Crystal; Symmetry; Case; Functional; Remark; Density of states within about 0.4 eV of the Fermi level [states/eV per atom]
AlB2-type YB2; -; S-on-B substitution, sublattice concentration 1/16; PW91; -; 0.286
TaMoS4; P-6m2, hexagonal; -; DFT-LDA; doubtful; 0.331